Q: What does r2SCAN+D3(BJ) give for C6H6IP (P2_1/m, #11)?
A: The me* is 1.30 m0.